Simulation summary

* TiWTe₈ (titanium tungsten telluride) (P422, No. 89): PET-MAD-S 1.6 (machine-learned potential) incompressibility 28 GPa